bare Ir(111), surface Ir atom (bonded to 9 Ir, and to N of the adsorbate; 0.1 Å above the adsorbate-free surface's top heavy atom; one of 2 alike) beside the adsorbed product of the step SiMe3* → SiMe2* + Me* (earlier: SiMe3(NMe2) dissociates at its bond to NMe2), coverage 0.98 per nm²; r²SCAN+rVV10 (remark: the product may have lower forms); d_min(Ir–Ir) 2.64 Å; longest Ir–Ir bond length 2.77 Å; d(Ir–N_ads) 2.15 Å